Computed values

Within r²SCAN+rVV10, the (011) surface of Nb3S4 (space group P-1) is found to have a work function of 4.54 eV.